Simulation summary

formula; symmetry; theory; remark; formation energy referenced to the F4̄3m phases of HgS and HgSe [meV per atom]
Hg4SeS3; P-43m; r²SCAN; doubtful: it includes the strain energy of another functional's geometry; 3.835
ordered HgSe₀.₅S₀.₅; P4̄m2, #115; GGA-PBE; -; 5.042